DFT results

When VAu$_3$ (P6$_3$/mmc) is calculated with PBEsol+DMFT (remark: not the ground state), the largest lasting moment of a d shell in the paramagnet is 3.014 μB and the largest instantaneous moment of a d shell is 3.256 μB.
We ran PBEsol+DMFT on a neutral Al-on-Mn antisite (next to 6 Mn) in Hf2NbMn8Al (P3m1) (36-atom cell) and found that its largest lasting moment of a d shell in the paramagnet is 0.921 μB and its largest instantaneous moment of a d shell is 2.232 μB.
When substitutional W on the Mo site in ZrMo$_2$VS$_8$ (Imm2) (1/4 substitution) is calculated with PBEsol+DMFT, the largest lasting moment of a d shell in the paramagnet is 0.783 μB and the largest instantaneous moment of a d shell is 1.875 μB.
When substitutional Co on the Pt site in 1T-PtS$_2$ (P$\bar{3}$m1) (16.7% Co doping) is calculated with PBEsol+DMFT, the largest lasting moment of a d shell in the paramagnet is 0.081 μB and the largest instantaneous moment of a d shell is 1.296 μB.
We ran PBEsol+DMFT on N substituting for O (site 1 of 4) in MgNiP2O7 (C2) (1 in 21) and found that its largest lasting moment of a d shell in the paramagnet is 1.880 μB and its largest instantaneous moment of a d shell is 1.911 μB.
When Co$_2$PtNi$_3$ (Amm2) is calculated with PBEsol+DMFT, the largest lasting moment of a d shell in the paramagnet is 1.299 μB, the largest instantaneous moment of a d shell is 1.777 μB and the mass enhancement of the quasiparticles is 2.609.
When substitutional Ta on the Cr site in B1 CrN (1/16 substitution) is calculated with PBEsol+DMFT (remark: not the ground state), the largest lasting moment of a d shell in the paramagnet is 2.638 μB and the largest instantaneous moment of a d shell is 2.913 μB.
We ran PBEsol+DMFT on substitutional Rb on the Sr site (site 2 of 2) in Sr$_3$Ti$_2$RuO$_9$ (P$\bar{3}$m1) (1/6 substitution) and found that its largest lasting moment of a d shell in the paramagnet is 2.360 μB and its largest instantaneous moment of a d shell is 2.673 μB.
We ran PBEsol+DMFT on substitutional Nb on the Fe site in Co$_2$FeSi (Fm$\bar{3}$m) (1/8 substitution) and found that its largest lasting moment of a d shell in the paramagnet is 2.521 μB and its largest instantaneous moment of a d shell is 2.724 μB.
We ran PBEsol+DMFT on S substituting for P (9-fold site) in CrNiP (P-62m) (1 in 9) and found that its largest lasting moment of a d shell in the paramagnet is 2.566 μB and its largest instantaneous moment of a d shell is 3.084 μB.
When a neutral Co vacancy in FeCo$_2$S$_4$ (I4$_1$/amd) (calculated in a cell of 28 atoms) is calculated with PBEsol+DMFT, the largest lasting moment of a d shell in the paramagnet is 0.811 μB and the largest instantaneous moment of a d shell is 1.987 μB.
When substitutional Br on the Te site in WMo$_3$Se$_6$Te$_2$ (Pmm2) (1/4 substitution) is calculated with PBEsol+DMFT, the largest lasting moment of a d shell in the paramagnet is 0.198 μB and the largest instantaneous moment of a d shell is 1.788 μB.
We ran PBEsol+DMFT on substitutional Re on the Mn site in MnAgAl$_2$ (P4/mmm) (1/8 substitution) and found that its largest lasting moment of a d shell in the paramagnet is 2.676 μB and its largest instantaneous moment of a d shell is 3.020 μB.
When W5Cr3N8 (P3m1) is calculated with PBEsol+DMFT, the largest lasting moment of a d shell in the paramagnet is 1.921 μB and the largest instantaneous moment of a d shell is 2.484 μB.
When substitutional Ir on the Co site in Hf$_2$MnCo$_3$ (R$\bar{3}$m) (1/12 substitution) is calculated with PBEsol+DMFT, the largest lasting moment of a d shell in the paramagnet is 2.157 μB and the largest instantaneous moment of a d shell is 2.777 μB.
When KNaRu$_2$O$_6$ (C2/c) is calculated with PBEsol+DMFT (remark: not the ground state), the largest lasting moment of a d shell in the paramagnet is 0.710 μB and the largest instantaneous moment of a d shell is 1.571 μB.